VPtSe4 (C2/m), on the lattice of MnPtSe4 by PBEsol+DMFT => largest paramagnetic-state d-shell local moment at long times 1.619 μB, max. instantaneous d moment 2.309 μB, ratio of the quasiparticle effective mass to the band mass 2.959
Cr4AlN3 (P63/mmc) by PBEsol+DMFT => largest paramagnetic-state d-shell local moment at long times 2.763 μB, max. instantaneous d moment 3.027 μB
rhombohedral W2Ti2HfN5 (R3m) by PBEsol+DMFT => largest paramagnetic-state d-shell local moment at long times 0.107 μB, max. instantaneous d moment 1.426 μB, ratio of the quasiparticle effective mass to the band mass 1.087
tetragonal Fe3Ta2Zr (P4/mmm), +2.4% (001) biaxial strain, out-of-plane dimension fixed by PBEsol+DMFT => largest paramagnetic-state d-shell local moment at long times 0.725 μB, max. instantaneous d moment 1.834 μB, ratio of the quasiparticle effective mass to the band mass 1.984
CuO2F (C2221), -3% biaxial strain in the (001) plane by PBEsol+DMFT => largest paramagnetic-state d-shell local moment at long times 0.114 μB, max. instantaneous d moment 0.923 μB, ratio of the quasiparticle effective mass to the band mass 1.463
orthorhombic IrMnZr (Imma), (001)-plane biaxial strain: +0.75% by PBEsol+DMFT => largest paramagnetic-state d-shell local moment at long times 1.959 μB, max. instantaneous d moment 2.693 μB
tetragonal CuCo3Cr2 (P4/mmm) by PBEsol+DMFT => largest paramagnetic-state d-shell local moment at long times 0.357 μB, max. instantaneous d moment 2.008 μB, ratio of the quasiparticle effective mass to the band mass 1.504
rhombohedral Mo3Se4 (R-3m) by PBEsol+DMFT (remark: not the ground state) => largest paramagnetic-state d-shell local moment at long times 2.106 μB, max. instantaneous d moment 2.615 μB
orthorhombic Ni3CoMn2 (Cmmm) by PBEsol+DMFT => largest paramagnetic-state d-shell local moment at long times 3.137 μB, max. instantaneous d moment 3.398 μB
trigonal IrMo2O6 (P-3m1), under 10 GPa by PBEsol+DMFT (remark: not the ground state) => largest paramagnetic-state d-shell local moment at long times 1.834 μB, max. instantaneous d moment 2.170 μB
rhombohedral SnNiCl6 (R-3) by PBEsol+DMFT => largest paramagnetic-state d-shell local moment at long times 1.863 μB, max. instantaneous d moment 1.903 μB
Ag4Co (Ibam), -0.75% uniaxial strain along [100] by PBEsol+DMFT => largest paramagnetic-state d-shell local moment at long times 1.417 μB, max. instantaneous d moment 1.748 μB, ratio of the quasiparticle effective mass to the band mass 5.328
hexagonal GaCoMoC (P6_3mc) by PBEsol+DMFT => largest paramagnetic-state d-shell local moment at long times 0.046 μB, max. instantaneous d moment 1.729 μB, ratio of the quasiparticle effective mass to the band mass 1.170
Ti2MoRh (Fm-3m) by PBEsol+DMFT => largest paramagnetic-state d-shell local moment at long times 0.148 μB, max. instantaneous d moment 1.720 μB, ratio of the quasiparticle effective mass to the band mass 1.129
cubic AlCr4Mo (F-43m), uniaxially strained by +1.5% along [110], zero transverse strain by PBEsol+DMFT => largest paramagnetic-state d-shell local moment at long times 0.165 μB, max. instantaneous d moment 1.951 μB, ratio of the quasiparticle effective mass to the band mass 1.232
cubic Co2Ni (Fd-3m), fixed RhCo2 cell by PBEsol+DMFT => largest paramagnetic-state d-shell local moment at long times 1.044 μB, max. instantaneous d moment 1.665 μB, ratio of the quasiparticle effective mass to the band mass 2.943
cubic Rh3Cr (Pm-3m), +2% (001) biaxial strain, out-of-plane dimension fixed by PBEsol+DMFT => largest paramagnetic-state d-shell local moment at long times 1.936 μB, max. instantaneous d moment 2.799 μB, ratio of the quasiparticle effective mass to the band mass 2.801
cubic MoCaF6 (Fm-3m) by PBEsol+DMFT => largest paramagnetic-state d-shell local moment at long times 1.860 μB, max. instantaneous d moment 2.083 μB
orthorhombic FeIr3 (Cmcm), +2% (001) biaxial strain, out-of-plane dimension fixed by PBEsol+DMFT => largest paramagnetic-state d-shell local moment at long times 1.285 μB, max. instantaneous d moment 2.215 μB, ratio of the quasiparticle effective mass to the band mass 1.710
NbRuCoAl (F-43m) by PBEsol+DMFT => largest paramagnetic-state d-shell local moment at long times 0.660 μB, max. instantaneous d moment 1.685 μB, ratio of the quasiparticle effective mass to the band mass 1.921
orthorhombic NiPt2Mn3Fe2 (Pmm2), +3% (001) biaxial strain, out-of-plane dimension fixed by PBEsol+DMFT => largest paramagnetic-state d-shell local moment at long times 3.495 μB, max. instantaneous d moment 3.674 μB
LiRhSi2 (P4/nmm) by PBEsol+DMFT => largest paramagnetic-state d-shell local moment at long times 0.036 μB, max. instantaneous d moment 1.117 μB, ratio of the quasiparticle effective mass to the band mass 1.027
tetragonal Co2BaGe2 (I4/mmm) by PBEsol+DMFT => largest paramagnetic-state d-shell local moment at long times 0.104 μB, max. instantaneous d moment 1.398 μB, ratio of the quasiparticle effective mass to the band mass 1.264
tetragonal PdZn6Co (P4/mmm), under 10 GPa by PBEsol+DMFT => largest paramagnetic-state d-shell local moment at long times 0.232 μB, max. instantaneous d moment 1.280 μB, ratio of the quasiparticle effective mass to the band mass 1.266
triclinic C6H16CoN10O8 (P-1), (001)-plane biaxial strain: +3.6% by PBEsol+DMFT => largest paramagnetic-state d-shell local moment at long times 2.886 μB, max. instantaneous d moment 2.905 μB
Ni2SiO4 spinel, +3% (001) biaxial strain, out-of-plane dimension fixed by PBEsol+DMFT => largest paramagnetic-state d-shell local moment at long times 1.890 μB, max. instantaneous d moment 1.919 μB
trigonal ordered Mo0.5W0.5Al5 (P312) by PBEsol+DMFT => largest paramagnetic-state d-shell local moment at long times 0.058 μB, max. instantaneous d moment 1.726 μB, ratio of the quasiparticle effective mass to the band mass 1.031
trigonal PtCo8Nb3 (P3m1), under 12 GPa by PBEsol+DMFT => largest paramagnetic-state d-shell local moment at long times 0.334 μB, max. instantaneous d moment 1.739 μB, ratio of the quasiparticle effective mass to the band mass 1.462
tetragonal GaNi3Co4 (I4/mmm), (001)-plane biaxial strain: +1% by PBEsol+DMFT => largest paramagnetic-state d-shell local moment at long times 0.900 μB, max. instantaneous d moment 1.620 μB, ratio of the quasiparticle effective mass to the band mass 2.379
orthorhombic Ni6Co2FeMn3 (Pmm2) by PBEsol+DMFT => largest paramagnetic-state d-shell local moment at long times 3.132 μB, max. instantaneous d moment 3.396 μB
trigonal InAl2Fe9 (P-3m1) by PBEsol+DMFT => largest paramagnetic-state d-shell local moment at long times 1.843 μB, max. instantaneous d moment 2.355 μB
tetragonal CoRu4Hf5 (P4/mmm) by PBEsol+DMFT => largest paramagnetic-state d-shell local moment at long times 0.394 μB, max. instantaneous d moment 1.484 μB, ratio of the quasiparticle effective mass to the band mass 1.310